DFT results

Compound & Space group & Functional & Remark & Result & measured \\
\hline
TiO$_{2}$ (titanium oxide) & Fd$\bar{3}$m & rigid-ion Morse (force field) & - & bulk modulus B$_{0}$ 92 GPa & TiO2 (phase not stated): bulk modulus 214 GPa \\
intermetallic Hf$_{3}$Zr$_{3}$FeBi$_{2}$ & P$\bar{6}$2m & SevenNet-l3i5 (machine-learned potential) & without LO-TO splitting & maximum zone-center phonon frequency (no LO-TO splitting) 195 cm^-1 & - \\